1. V2CrNi6 (C2/m): r2SCAN unsigned quadrupole coupling constant (QCC) of Cr 13.4 MHz, highest nuclear quadrupole resonance frequency of chromium 6.71 MHz
2. Ru3Rh5 (Pmm2): r2SCAN ruthenium 4d density of states at the Fermi energy per eV per ruthenium atom 0.87, rhodium 4d density of states at the Fermi energy per eV per rhodium atom 1.19
3. HfSnGe2O7 (C2), 119Sn Mössbauer spectrum: r2SCAN chemical isomer shift of tin relative to SnO2 or CaSnO3 4.13 mm/s, ΔEQ(Sn) -1.38 mm/s, tin electric field gradient (Vzz) 15.6 ×10²¹ V/m², Sn-site field-gradient asymmetry parameter 0.64
4. Rb2HoBiSe4 (P2/m): r²SCAN+rVV10 (remark: 4f levels left out) calculated direct band gap 2.26 eV